When BCl3 adsorbed on non-crystalline SiO2 with 4.1 surface OH groups per square nanometer (1.45 nm² cell) is calculated with transition-state theory on optB88-vdW//r²SCAN+rVV10 (remark: not checked against measurements; one patch of a glass that a learned potential made; the slab has a lower form), the Arrhenius E_des for intact molecular desorption at 250 °C is 0.72 eV, the log10 of the molecular desorption rate constant in s⁻¹ at 150 °C is 8.7, the log10 of the molecular desorption rate constant in s⁻¹ at 250 °C is 10.3, the log10 of the molecular desorption rate constant in s⁻¹ at 350 °C is 11.4 and the log10 of the molecular desorption rate constant in s⁻¹ at 450 °C is 12.2.
We ran DD-r²SCAN on a N vacancy defect (Vac_N) in beta-trisilicon tetranitride (on the N site with 3 Si neighbours at a mean 1.74 Å, net spin 1 μB at charge -2 and 0 μB at charge -3) and found that its mass-weighted structural difference ΔQ = (Σ mi ΔR_i²)^½ between charge states -2 and -3 is 1.62 amu^½ Å and its largest single-atom relaxation between charge states -2 and -3 is 0.15 Å.
When interstitial Zn in zinc-blende CdS (F-43m) (with the pure elements as reservoirs) is calculated with HSE06 (remark: a lower state may be missing; not checked against measurements), the defect formation energy with EF halfway between the VBM and CBM is -0.06 eV, the ground-state defect charge for EF − EV = Eg/2 is 2 e and the E_form at the VBM (q = +2) is -2.16 eV.
We ran HSE06 on an Er dopant on a Zr site (Er_Zr) in t-zirconium oxide (remark: this charge state isn't settled) and found that its dNN(Er–O) at q = +1 is 2.16 Å, its Δr(Er) from the lattice site, q = +1 is 0.09 Å, its dNN(Er–O) at q = -1 is 2.22 Å and its Δr(Er) from the lattice site, q = -1 is 0.00 Å.
We ran PBEsol ΔSCF on r²SCAN+rVV10 geometries on an S atom (bonded to H and C, and to Cu of the surface) of intact adsorbed PhSH on adsorbate-free Cu (111) facet (coverage 1.14 per nm²) (remark: not checked against measurements) and found that its core-level S 2p3/2 binding-energy shift (relative to S bonded to H and C in gaseous PhSH, after adding the adsorbate-free surface's work function) is -0.62 eV.
We ran r²SCAN ΔSCF on r²SCAN+rVV10 geometries on a Hf atom (in C10H9ClHf; bonded to 10 C and Cl, and to 3 W of the surface) of reacted HfCp2Cl2 (split into C10H9ClHf (on W), H (on W) and Cl (on W)) on adsorbate-free W (110) facet (coverage 0.88 per nm²) (remark: its lab check passed, but had no case like this; its calibration, in a metal, may not carry over; other products may be lower; less sure for a transition metal in a compound) and found that its Hf 4f7/2 BE (vs. EF, one-point calibration to experiment) is 15.46 eV.
When CCHCHCC* → CCHCHC* + C* on Ru(10-11) is calculated with harmonic transition-state theory on RPBE//rev-vdW-DF2, the log10(kf/s⁻¹) at 200 °C is 3.6, the log10(kf/s⁻¹) at 300 °C is 5.2, the log10(kf/s⁻¹) at 400 °C is 6.4 and the log10 of the reverse reaction rate per site in s⁻¹ at unit coverages and 300 °C is -2.8.
When CuTiGe (Pnma) (r2SCAN structure, axes b < a < c) is calculated with r²SCAN, the (ρ₀λ)_a, constant mean free path is 13.6 ×10⁻¹⁶ Ω m², the ρ₀λ product along b (constant mean free path approximation) is 25.6 ×10⁻¹⁶ Ω m², the (ρ₀λ)_c, constant mean free path is 24.4 ×10⁻¹⁶ Ω m² and the ρ0λ from the directionally averaged conductivity in the constant-mean-free-path approximation is 19.5 ×10⁻¹⁶ Ω m².
We ran HSE06 on r²SCAN geometries on a Zn atom (bonded to 4 O; 2.50 Å from the defect) at interstitial H (charge -1; as a hydroxyl; nearest metals Zn at 2.4 Å, Zn at 2.5 Å, Zn at 2.6 Å, In at 3.3 Å and Ga at 3.4 Å) in a-InGaZnO4 at a low density of 5.53 g/cm³ (remark: such values missed their lab check; a learned potential made the glass; it may ionize in a larger cell; metals trap two of the electrons, and in HSE06 such forms are almost never as stable as charge +1; includes a lasting rearrangement of the glass) and found that its zinc-67 quadrupolar coupling C_Q is 22.6 MHz.
When the reaction Al(C2H5)2Cl* → Al(C2H5)Cl* + C2H5* on Al/Co-terminated CoAl(110) is calculated with RPBE//rev-vdW-DF2, the forward barrier Ea,fwd, referenced to the adsorbed reactant is 0.02 eV and the apparent activation barrier, referenced to the gas-phase reactant is -0.37 eV.
We ran r²SCAN on As migration by the interstitial mechanism in zinc-blende GaP (F-43m) (path: the lowest for long-range travel, charge -1) (remark: a rival form or path lies close; not checked against measurements) and found that its lowest principal value of the elastic dipole difference, saddle point minus orientation-averaged ground state (positive = expansive) is -10.0 eV, its intermediate principal value of the saddle-point elastic dipole tensor relative to the orientation-averaged ground state (positive = expansive) is 4.4 eV and its largest principal value of the saddle-point elastic dipole tensor relative to the orientationally averaged ground-state dipole tensor (positive for lattice expansion) is 4.5 eV.
When substitutional N at the Si site 5.0 Å below the Si/Ti-terminated TiSi(210) surface (axes b < c < a) is calculated with rev-vdW-DF2 (remark: this method missed its lab check on pure metals), the reaction energy of N-for-Si substitution by NH3 gas, with 3/2 H2(g) and solid Si as by-products is 1.20 eV.
We ran LDA on r²SCAN+rVV10 geometries on a substrate-free HfO2 film 7 cation layers thick, cut parallel to the (100) plane of the monoclinic P21/c crystal (bare) (remark: not checked against measurements) and found that its surface energy σ (mean of both faces) is 2.29 J/m2, its excess energy over the monoclinic bulk crystal (space group P21/c) is 556.1 meV per cation and its absolute vacuum-level difference between the two surfaces is 0.19 eV.
We ran rev-vdW-DF2 on the reaction Rh(cod)(Cp)* + O* → Rh(Cp)* + cyclo[CH(O)CH2CH2CHCHCH2CH2CH]* on Rh(111) (cod: 1,5-cyclooctadiene) (remark: this method puts whole depositions too far uphill) and found that its surface reaction energy ΔE, each adsorbate in its own cell is -0.60 eV.
We ran RPBE on the Σ51 (551)[1-10] symmetric tilt grain boundary in rock-salt TiN (remark: not checked against measurements) and found that its grain boundary energy is 1.855 J/m2.
We ran r²SCAN+rVV10 on a free-standing (01-11) film of 6 cation layers cut from hexagonal (P-3m1) La2O3 (indexed on a 3.9 × 3.9 × 6.1 Å cell, 2×1 cell, with 3 H2O taken up on each face per 55 Å² cell) (remark: not checked against measurements; sensitive to the arrangement of H; the k-mesh can miss a band edge) and found that its electron affinity E_vac − EC (bulk EC, avg. of both faces) is 1.26 eV.
We ran HSE06 + transition-state theory with a kT/h prefactor on a regular arsenic-arsenic bond near the interface of Al2O3 with the arsenic-terminated (001) face of GaAs (1.0 Å into the GaAs from interface 1, the upper As-terminated (001) face of GaAs against Al2O3, total charge 0, reaction: As-As + H2O → As-OH + H-As) (remark: one path at one site in one model; an end point may not be fully relaxed; not checked against measurements) and found that its order of magnitude, log10(k/s⁻¹), of the forward rate with zero-point vibrational energy correction at 125 °C is -10.0, its order of magnitude, log10(k/s⁻¹), of the forward rate with zero-point vibrational energy correction at 400 °C is -0.4, its base-10 logarithm of the reverse rate constant (s⁻¹) including zero-point energy at 125 °C is 5.6 and its base-10 logarithm of the reverse rate constant (s⁻¹) including zero-point energy at 400 °C is 8.8.
When a free-standing (110) slab, 1.71 nm thick, of nickel disilicide (Fm-3m) (9 atomic layers) is calculated with RPBE on rescaled r²SCAN geometries (remark: not checked against measurements), the energy ΔE above the bulk crystalline phase (T = 0 K) is 0.094 eV/atom and the energy relative to bulk, normalised to the nominal surface area (T = 0 K) is 0.96 J/m2.
When the polar o-phase of Hf0.5Zr0.5O2 (Pca2₁) ((001) film at +1% biaxial strain, one quasi-random Hf16Zr16O64 cell, single domain, axis 1 the long one and 3 along the polarization as counted from fluorite) is calculated with LDA (remark: not checked against measurements), the d33,f (clamped film, out-of-plane) is -5.12 pm/V.
We ran LDA on a parallel bilayer of GaS midway between AbbA BccB and AbbA CaaC stacking (sites lettered from the bottom, anions in capitals, in an applied vertical field D/ε0, positive upward, atoms held fixed) (remark: not checked against measurements) and found that its energy relative to AbbA BccB stacking at 2 V/nm is 12.98 meV per unit cell.
When ZrO2:(Sc,Nb) in the polar Pca2₁ phase, on 6.25% and 6.25% of cation sites respectively (stress-free, one quasi-random Zr28Sc2Nb2O64 cell, single domain, axis 1 the long one and 3 along the polarization as counted from fluorite) is calculated with r²SCAN+rVV10 (remark: not checked against measurements), the 33 component of the piezoelectric strain tensor d is -2.5 pm/V, the 31 component of the piezoelectric strain tensor d is -3.4 pm/V, the 32 component of the piezoelectric strain tensor d is -3.1 pm/V, the 15 component of the piezoelectric strain tensor d is -3.4 pm/V, the 24 component of the piezoelectric strain tensor d is 8.8 pm/V and the thin-film piezoelectric coefficient d33,f along c, substrate-clamped is -4.48 pm/V.
When CH3CH(CH3)OH* → CH3CH(CH3)O* + H* on Ir(111) precovered with 11.6 F/nm² (1.03 nm² cell) is calculated with rev-vdW-DF2, the length of the breaking O-H bond in the transition state is 1.46 Å, the ν_imag of the transition state (magnitude, slab frozen) is 1060 1/cm, the Bader charge on the adsorbate in the transition state (net) is 0.25 e and the ZPE(TS) − ZPE(reactant state) is -0.25 eV.
We ran r²SCAN+rVV10 on rev-vdW-DF2 geometries on single Mo atom on freestanding 1H-TaS2 monolayer with one S vacancy in the top S layer (remark: this method missed its lab check; noisy, as this method makes the sheet falsely magnetic) and found that its binding energy at the most stable site, relative to the free atom (positive = bound) is 4.24 eV, its ETS − E_free atom for penetration through the sheet is -1.83 eV, its energy of the lowest-energy site referenced to the adatom on the pristine sheet is -0.42 eV and its relative energy of the pass-through transition state (zero: adatom on pristine sheet) is 1.99 eV.
When antipolar orthorhombic (Pbca) HfO2 with Ce on 6.25% of the cation sites (clamped to the polar phase's (111) plane at +1% biaxial strain, in its own lowest orientation, one quasi-random Hf30Ce2O64 cell) is calculated with r²SCAN (remark: not checked against measurements), the energy relative to the polar orthorhombic Pca2_1 film is -8.2 meV per formula unit.
When the gas-phase reaction Sc(NEtMe)3 → Sc(NHMe)(NEtMe)2 + C2H4 is calculated with PBE0-D3(BJ) (remark: not checked against measurements), the reaction enthalpy at 298 K is 95.5 kJ mol⁻¹ and the entropy of reaction at 298 K and 1 bar is 175 J/(mol K).
We ran rev-vdW-DF2 on an ordered monolayer of the thiol C12H26S (R-SH → RS* + H*, R = dodecyl, H* on a surface anion) on bare (001) surface of the monoclinic polymorph of WO3 (1.84 molecules per nm², 1 per cell) (remark: this kind of calculation missed its lab check; protons moved, so the layer isn't quite the equation's product) and found that its film thickness from the topmost atom of the uncoated substrate to the topmost atom of the monolayer, ignoring hydrogen is 5.7 Å.
When Te-substituted GaAs (F-43m, As-site dopant fraction 6.25%, dopant concentration 1.4×10²¹ cm⁻³) (periodic array of neutral dopants, at the undoped r2SCAN lattice, no spin-orbit coupling) is calculated with TASK on r²SCAN geometries (remark: not checked against measurements), the VBM shift upon doping, with host-core alignment is -0.096 eV, the Bloch spectral weight of the VB edge is 99 %, the Te contribution to the valence band maximum is 5.7 %, the CBM energy of the doped crystal relative to the pristine CBM, after alignment at the host cores is -0.044 eV, the spectral weight retained by the conduction band edge is 95 % and the tellurium character of the conduction band edge is 1.5 %.
We ran r²SCAN+rVV10 on rescaled PBEsol geometries on the ledge along [001] on the (110)-oriented surface of nickel monoaluminide (Pm-3m) (unreconstructed, one layer high, from the vicinal (430) surface with terraces 14.2 Å wide, lowest-energy edge termination in PBEsol at midway chemical potentials, whose least coordinated atom is Al with 8 neighbours, with 0.5 more Al atoms per period than the crystal and its terraces would have) (remark: such dipoles came out smaller than the few measured ones) and found that its step-induced dipole moment μ per edge repeat (μ > 0 lowers the work function) is 0.279 D.
We ran binary-encounter-Bethe (BEB) theory on Hartree-Fock orbitals with an ωB97M-V threshold on gaseous SiH3(dmp) (name: (3-dimethylaminopropyl)silane) (remark: not checked against measurements) and found that its electron-impact TICS at 70 eV is 19.7 Å², its electron-impact TICS at 100 eV is 19.0 Å², its electron-impact TICS at 200 eV is 14.9 Å², its electron-impact TICS at 500 eV is 8.67 Å² and its electron-impact TICS at 1000 eV is 5.23 Å².
We ran ωB97X-D3(BJ) on gaseous Nb(OOH)Cl4 and found that its electric dipole magnitude is 2.77 D.
When [CrF3(H2O)2]- (solvent: water) (square pyramidal, quintet) is calculated with B3LYP-D4/C-PCM with 12 explicit outer waters, the mean Cr–F bond distance is 1.978 Å, the mean bond length ⟨Cr–Ow⟩ is 2.316 Å, the count of donated hydrogen bonds to outer-sphere water is 4 and the number of H-bonds accepted by the solute from the outer waters is 8.
When the reaction OH* + BuPO3H2 → O2P(OH)Bu* + H2O (BuPO3H2 = butylphosphonic acid) on non-crystalline TiO2 with 4.1 surface OH groups per square nanometer (1.46 nm² cell, gas at 10 Pa) is calculated with transition-state theory on HSE06-D3(BJ)//r²SCAN+rVV10 (remark: r2SCAN+rVV10 missed its lab check on sticking probabilities; an upper limit; no saddle was found; one patch of a glass that a learned potential made; other bonds change too; the path is probably at a poor site; with estimated vibrations), the log10(r_net / s⁻¹) per site at 150 °C, competing reactions neglected is 4.3, the log10(r_net / s⁻¹) per site at 250 °C, competing reactions neglected is 4.3, the log10(r_net / s⁻¹) per site at 350 °C, competing reactions neglected is 4.3 and the log10(r_net / s⁻¹) per site at 450 °C, competing reactions neglected is 4.2.